Q: What does PBEsol give for zinc-blende Si₀.₅Ge₀.₅ in No. 216 (+1.5% biaxial strain in the (111) plane)?
A: The strain energy Es is 5.614 meV per atom and the average in-plane stress (tensile positive) is 2.752 GPa.

Task: estimate the PET-OMAD-S (machine-learned potential) result for Ga₃GeSe₂ in No. 71.
Answer: bulk modulus B 62 GPa

Task: estimate the HSE06+D3(BJ) result for CuSiO3 in Pmma (+3% uniaxial strain along [010], other dimensions held) (remark: not the ground state).
Answer: maximum spin magnetic moment on a single atom 0.780 μ_B, strain energy Es 11.90 meV per atom and uniaxial tensile stress (negative in compression) 11.17 GPa

Q: What does HSE06 give for TiTaN₂ in No. 59?
A: The D(E) averaged from about 0.2 eV below to about 0.2 eV above EF is 0.266 states/eV per atom.

Q: What does r²SCAN give for GaAl₄Sb₂N₃ in No. 5?
A: The D(E) averaged from about 0.2 eV below to about 0.2 eV above EF is 0.209 states/eV per atom.

Q: What does r²SCAN give for ordered Zr₀.₅Ti₀.₅Si in No. 31?
A: The D(E) averaged from about 0.2 eV below to about 0.2 eV above EF is 0.272 states/eV per atom.

Q: What does r²SCAN+rVV10 give for Ba2ZrPbO6 in I4/m (remark: doubtful: the cell is unstable against strain in DFT)?
A: The bulk modulus B is 147 GPa.

Q: What does HSEsol give for MnAu₂Ga in No. 225 (on the lattice of MnCu2Ga) (remark: without LO-TO splitting)?
A: The maximum zone-center phonon frequency (no LO-TO splitting) is 277 cm-1.